At the r²SCAN level, Ti12HfIn3 (space group Imm2) (at 6 GPa) shows a DOS near EF (about ±0.4 eV) of 1.021 states/eV per atom.

According to r²SCAN, Lu2CuO4 (space group I4/mmm) (remark: doubtful: it includes the strain energy of another functional's geometry) has an E_form of -2.93 eV atom⁻¹.

According to DD-RSH-CAM, AgZnPS2O2 (space group C2) has a computed direct gap Eg,dir of 5.219 eV.

According to PET-MAD-S 1.6 (machine-learned potential), half-Heusler YNiSb (-0.8% biaxial strain in the (001) plane) has a ΔE vs. the undeformed cell of 1.769 meV per atom and an average in-plane normal stress (+ tensile, − compressive) of -1.738 GPa.

According to HSE06@PBE, SnGe2SeTe2 (space group Cm) (+1.5% uniaxial strain along [010]) has a computed band gap of 0.56 eV.

According to HSE, MgCdHg2Se4 (space group R3m) (R3m order with 40% unlike pairs) has a cell volume per atom of 28.6 Å3/atom.

At the r²SCAN level, TiFe5 (space group F-43m) (remark: doubtful) shows an E_form of -0.11 eV atom⁻¹.

According to HSE, La2AsTe (space group P6_3/mmc) has a computed band gap of 0.00 eV.

At the GGA-PBEsol level, TaTi3C2Ge2 (space group Pmm2) (-0.8% uniaxial strain along [001]) shows a R at 589 nm of 49.69 %, an index of refraction at 589 nm of 3.806, an imaginary refractive index (589 nm) of 2.676, an index of refraction at 193 nm of 1.596 and an imaginary refractive index (193 nm) of 2.546.

At the HSE level, Mg2SnSiAs4 (space group I-4) (-1% biaxial strain in the (100) plane) shows a cell volume per atom of 25.1 Å3/atom.

According to GGA-PBEsol, TiTa2NiSi4 (space group Pmm2) has a cell parameter a of 3.389 Å, a lattice constant b of 7.413 Å, a length of lattice vector c of 4.544 Å, a crystallographic density Dx of 8.447 g/cc, an average nearest-neighbor distance ⟨dNN⟩ of 2.485 Å and a minimum first-shell distance around Ti of 2.574 Å.

At the BEEF-vdW level, KCuGaF6 (space group C2) shows a maximum local spin moment of 0.718 Bohr magnetons.